1. chalcopyrite magnesium silicon arsenide: HSE06 with spin-orbit coupling where it matters, at 300 K HSE06 hole DOS mass 0.35 m0
2. OsCu63 (space group Fm-3m): DFT (r2SCAN) shear modulus of elasticity 58 GPa, elastic modulus (E) 155 GPa
3. zincblende magnesium telluride: hybrid DFT (HSE06) calculated minimum direct energy gap 3.32 eV [measured: band gap 3.4 eV (zincblende, direct, low temperature)]
4. CuGe2As3 (space group Cc): DFT (r2SCAN) (remark: −2.45 eV on another face) atomic oxygen adsorption energy minus OOH adsorption energy from the r²SCAN meta-GGA -2.15 eV